Computed values

RPBE ΔSCF on r2SCAN+rVV10 geometries gives a surface Ta atom (bonded to 5 N, and to O of the adsorbate; 0.3 Å below the adsorbate-free surface's top heavy atom) beside reacted MoOCl4 (split into Cl4Mo (on N and Ta) and O (on Ta)) on bare cubic TaN(100), distorted (coverage 0.65 per nm²) (remark: its lab check passed, but had no case like this; the thin slab distorts; the surface is metastable, as it has a lower form; the slab is probably too thin, so it may be 0.4 eV off; other products may be lower) a Ta 4f7/2 binding energy shift relative to the substrate peak of 0.68 eV. r2SCAN ΔSCF on r2SCAN+rVV10 geometries gives a Ta atom (in Cl4Ta; bonded to 4 Cl, and to 4 Al of the surface) of the adsorbed product of the step TaCl5 → TaCl4* + Cl* on bare Al(111) (coverage 0.91 per nm²) (remark: not checked against measurements; the product may have lower forms; less sure for a transition metal in a compound) a work-function-corrected Ta 4f7/2 binding energy shift vs. Ta with 5 bonded Cl neighbours in TaCl5 vapour (Φ of the adsorbate-free surface added) of -5.92 eV, a tantalum 4f7/2 chemical shift (initial-state part, relative to tantalum bonded to 5 Cl in TaCl5 vapour, after adding the work function of the surface without adsorbates) of -2.60 eV and a final-state (FS) term of the Ta 4f7/2 CLS (ref. Ta bound to 5 Cl in TaCl5 gas, adsorbate-free surface WF added) of -3.32 eV. HSE06 ΔSCF on r2SCAN+rVV10 geometries gives a surface Ta atom (bonded to 6 O; 3.8 Å below the adsorbate-free surface's top heavy atom) beside intact adsorbed MoO2Cl2 on amorphous Ta2O5 bearing 4.7 OH groups per square nanometer (areal coverage of 0.79 per square nanometer) (remark: its lab check passed, but had no case like this; one small patch, and a learned potential made the glass; the surface is metastable, as it has a lower form; less sure for a transition metal in a compound) a Ta 4f7/2 binding energy shift relative to the substrate peak of -0.13 eV. r2SCAN ΔSCF on r2SCAN+rVV10 geometries predicts that a Ta atom (in C8H24N4Ta; bonded to 4 N, and to O of the surface) of the adsorbed product of the step O-H* + Ta(NMe2)5 → O-Ta(NMe2)4* + HNMe2 on Ge(100)-(2×1), with one OH and one H on each dimer, and every OH on the same side of the row (coverage 0.78 per nm²) (remark: not checked against measurements; the product may have lower forms; less sure for a transition metal in a compound) has a Ta 4f7/2 CLS relative to Ta with 5 N neighbors in gaseous Ta(N(CH3)2)5 of -0.19 eV, an initial-state part of the Ta 4f7/2 shift (relative to Ta bonded to 5 N in gaseous Ta(NMe2)5) of 0.84 eV and a final-state (screening) part of the Ta 4f7/2 shift (relative to Ta bonded to 5 N in gaseous Ta(NMe2)5) of -1.03 eV. HSE06 ΔSCF on r2SCAN+rVV10 geometries predicts that a Ta atom (in C10H30N5Ta; bonded to 5 N, and to O of the surface) of reacted Ta(NMe2)5 (split into C8H24N4Ta (on Hf and O) and C2H6N (on Hf)) on clean (001) face of HfO2 in the monoclinic phase (areal coverage of 0.95 per square nanometer) (remark: not checked against measurements; the surface is metastable, as it has a lower form; includes a rearrangement of the slab; other products may be lower; less sure for a transition metal in a compound) has a Ta 4f7/2 CLS relative to Ta with 5 N neighbors in gaseous Ta(N(CH3)2)5 of 1.33 eV. PBEsol ΔSCF on r2SCAN+rVV10 geometries gives a Ta atom (in C6H18N3Ta; bonded to 3 N, and to 3 O of the surface) of the adsorbed product of the step O-H* + O-Ta(NMe2)4* → (O)2Ta(NMe2)3* + HNMe2 (earlier: Ta(NMe2)5 binds at O-H and loses NMe2 as HNMe2) on hydroxylated hexagonal La2O3(0001) surface at a coverage of 10.0 OH nm⁻² (areal coverage of 0.83 per square nanometer) (remark: not checked against measurements; one of several forms of this termination; the surface is metastable, as it has a lower form; the product may have lower forms; a little less sure, as it converged slowly; less sure for a transition metal in a compound) a Ta 4f7/2 CLS relative to Ta with 5 N neighbors in gaseous Ta(N(CH3)2)5 of -1.25 eV. all-electron r2SCAN ΔSCF on r2SCAN+rVV10 geometries gives a Ta atom (bonded to 5 Br) of gaseous tantalum pentabromide (TaBr5) (isolated molecule) (remark: its lab check passed, but lacked some of these elements; less sure for a transition metal in a compound) a tantalum 4f7/2 core-electron binding energy shift (ΔCEBE) from Ta bonded to 5 Cl in gaseous TaCl5 of -0.65 eV.